DFT results

At the r2SCAN level, MgRu2Ge (Cmcm, orthorhombic) shows a real part of the dielectric function at 633 nm of -3.1 and an ε″(633 nm) of 20.
At the r²SCAN+U level, VAsO2Cl (P21/m, monoclinic) shows a hole effective mass along the b axis of 4.4 m0 and a m_h* at 7° from [101] of 21 m0.
At the r²SCAN+U level, SrCaNiWO6 (Pc, monoclinic) shows a hole eff. mass (12° from ab-plane normal) of 4.1 m0 and a m_h* perpendicular to that direction of 7.0 m0.
According to HSE06, C22H22CuN8O4 (P-1, triclinic) has a computed VBM–CBM gap of 3.60 eV.
According to r2SCAN, YSc2S3 (Immm, orthorhombic) has a density of electronic states at ε_F of 0.49 per eV per atom.
According to r²SCAN+U, Ba(VO)2(HSeO3)2(SeO3)2 (P21/c) has a stiffness matrix element C44 of 24.0 GPa, a stiffness matrix element C55 of 34.9 GPa, a stiffness matrix element C66 of 15.8 GPa, a stiffness matrix element C15 of -1.3 GPa, a stiffness matrix element C25 of 3.3 GPa and a stiffness matrix element C35 of 3.3 GPa.
At the r2SCAN level, LaPdPt2Ga2 (P-3m1, trigonal) shows an average Bader charge of La of 1.69 e, an average Bader charge of Pd of -0.27 e, an average Bader charge of Pt of -1.28 e and an average Bader charge of Ga of 0.58 e.
At the HSE06 level, AgMg2InSe4 (Cm) shows a computed smallest direct band-gap energy E_g,dir of 1.16 eV and a computed band gap with SOC of 1.16 eV.
According to r2SCAN, Sc3MgIn (Cmcm, orthorhombic) has a Sc 3d partial density of states at the Fermi level per eV per Sc atom of 0.86, an In 5s partial density of states at the Fermi level per eV per In atom of 0.006 and an In 5p partial density of states at the Fermi level per eV per In atom of 0.18.
At the r2SCAN level, KLiCdH4 (P63, hexagonal) shows an energy spacing of the two uppermost valence bands of 0.00 eV.
At the r2SCAN level, Sr3Ca3Ag4 (Amm2) shows an Im ε_inter at ħω = 0.5 eV of 77, an Im ε_inter at ħω = 0.75 eV of 53, an Im ε_inter at ħω = 1 eV of 36, an Im ε_inter at ħω = 1.25 eV of 23, an Im ε_inter at ħω = 1.5 eV of 14 and an Im ε_inter at ħω = 2 eV of 6.4.
According to r²SCAN+rVV10, Y2TiTe4 (C2/m, monoclinic) has a largest spin magnetic moment in an atom-centered sphere of 1.39 Bohr magnetons.
According to r2SCAN, Y2PtAu (Pmc21) has an Y 4d partial density of states at the Fermi level per eV per Y atom of 0.74, a Pt 5d partial density of states at the Fermi level per eV per Pt atom of 0.10 and an Au 5d partial density of states at the Fermi level per eV per Au atom of 0.045.
At the r2SCAN level, La4Rh4O11 (Pm, monoclinic) shows an E_form of -2.33 eV/atom.
According to r2SCAN, Y3Mg2Pt3 (P63/mcm) has an average Bader charge of Y of 1.61 e, an average Bader charge of Mg of 1.51 e and an average Bader charge of Pt of -2.62 e.
According to HSE06, Ag5Cu3F12 (P-62m, hexagonal) has a computed band gap in one spin channel of 3.40 eV.
According to r2SCAN, Ni3AuN (Pm-3m, cubic) has an Im ε_inter at ħω = 0.5 eV of 56, an Im ε_inter at ħω = 0.75 eV of 37, an Im ε_inter at ħω = 1 eV of 35, an Im ε_inter at ħω = 1.25 eV of 19, an Im ε_inter at ħω = 1.5 eV of 13 and an Im ε_inter at ħω = 2 eV of 9.3.
According to r2SCAN, MgPd3Al9 (C2/m, monoclinic) has a bare conduction-electron plasma energy E_p of 4.27 eV, a lowest of the three principal unscreened plasma energies of 3.93 eV, a lowest plasmon frequency of 16.59 eV, a negative of the ratio of the real to the imaginary part of the permittivity at 633 nm of 0.29, an α_s (opaque sample) of 30 % and a visible transmittance T_vis at a film thickness of 10 nm of 13 %.
According to r2SCAN, Na4MgCdPb2 (P-6m2, hexagonal) has a DOS(E_F) (with SOC) of 0.04 per eV per atom.
At the r2SCAN level, Li3PaHf2Se6 (C2/m, monoclinic) shows a nearest-neighbour bond length d(Li–Se) of 2.65 Å, a nearest-neighbour bond length d(Hf–Se) of 2.70 Å and a nearest-neighbour bond length d(Pa–Se) of 2.85 Å.
According to r2SCAN, EuSc2Se4 (Pnma, orthorhombic) has an average Bader charge of Eu of 1.49 e, an average Bader charge of Sc of 1.81 e and an average Bader charge of Se of -1.28 e.
According to r2SCAN, Ba2MgGa3Al4 (P-4m2, tetragonal) has a Mg quadrupolar coupling constant C_Q (absolute value) of 8.55 MHz and a highest zero-field quadrupole resonance frequency of the Mg nuclei of 2.56 MHz.
At the r2SCAN level, LaCuP2 (Fmm2, orthorhombic) shows a plasma energy of 3.20 eV, a √⟨v_F²⟩ of 6.28 ×10⁵ m/s, a figure of merit ρ_0λ of 32.5 ×10⁻¹⁶ Ω m², a minimum plasma energy ħω_p of 0.97 eV, a largest principal plasma frequency of 4.96 eV and a ρ_0λ along the best axis of 14.6 ×10⁻¹⁶ Ω m².
According to r2SCAN, SrIr4P3 (P4/mmm, tetragonal) has a volume-normalised absorption cross-section of a small spherical particle in water over 400–700 nm of 14 μm²/μm³ and a volume-normalised absorption cross-section of a small spherical particle in water over 700–1350 nm of 6.8 μm²/μm³.